DFT results

Ga1 O3 Sc1 (C2/m); PET-OMat-S (machine-learned potential); volume 12.2 Å³ per atom
Co1 Ta2 (I4/mcm), under biaxial strain of -1% in the (001) plane; EAM (force field); energy relative to the unstrained cell 2.402 meV/atom; mean in-plane stress, positive in tension -2.450 GPa